First-principles data

Compound  Case  Theory  Remark  Result
RuCl₄ + HCOOH → Ru(HCOO)Cl₃ + HCl (gas-phase protonolysis)  -  CCSD(T)//ωB97X-D3(BJ)  the same calculation in ωB97M-V missed its lab check on activation energies; a ground state's spin is unsure; its basis overbinds saddles with such heavy atoms, so the barrier is probably too low  enthalpy barrier at 298 K with respect to the free reactants on the triplet potential energy surface 14.7 kJ/mol
GeCl₄ + H₂O₂ → GeCl₃OOH + HCl (gas-phase protonolysis)  -  ωB97M-V//ωB97X-D3(BJ)  this method missed its lab check on activation energies  298 K activation enthalpy for the singlet channel measured from the separated-reactant asymptote 92.5 kJ/mol
Ta(CH₃O)₂(CH₃)Cl₂ + CH₃OH → Ta(CH₃O)₃Cl₂ + CH₄ (gas-phase protonolysis)  -  ωB97M-V//ωB97X-D3(BJ)  this method missed its lab check on activation energies  298 K activation enthalpy for the singlet channel measured from the separated-reactant asymptote 1.7 kJ/mol
the gas-phase protolysis TaHI4 + H2 → TaH2I3 + HI  -  r2SCAN-D4//ωB97X-D3(BJ)  the same calculation in ωB97M-V missed its lab check on activation energies  298 K activation enthalpy for the singlet channel measured from the separated-reactant asymptote 130.5 kJ/mol
gas-phase abstraction Ru(CH2CHCHCH2)(PhEt) + F → Ru(cyclo[C(CHCH₃)CHCHCHCHCH])(CH₂CHCHCH₂) + HF  PhEt: ethylbenzene  ωB97M-V//ωB97X-D3(BJ)  this method missed its lab check on activation energies  enthalpy of activation at 298 K (doublet pathway, from separated reactants) -179.0 kJ/mol
gas-phase oxidative addition NbCp(CO)3 + CH3OH → NbH(CH3O)Cp(CO)3  -  PW6B95-D3(BJ)//ωB97X-D3(BJ)  the same calculation in ωB97M-V missed its lab check on activation energies  298 K activation enthalpy for the singlet channel measured from the separated-reactant asymptote 38.2 kJ/mol
the gas-phase ligand exchange WH2Cl4 + SiH4 → WH3Cl3 + SiH3Cl  -  CCSD(T)//ωB97X-D3(BJ)  not checked against measurements; a lower saddle may exist; its basis overbinds saddles with such heavy atoms, so the barrier is probably too low  298 K activation enthalpy for the singlet channel measured from the separated-reactant asymptote 28.6 kJ/mol
Al(CH₃)₃ + CF₃ → Al(CH₂)(CH₃)₂ + CHF₃ (abstraction, gas phase)  -  PBE0-D3(BJ)//ωB97X-D3(BJ)  the same calculation in ωB97M-V missed its lab check on activation energies  enthalpy of activation at 298 K (doublet pathway, from separated reactants) 20.6 kJ/mol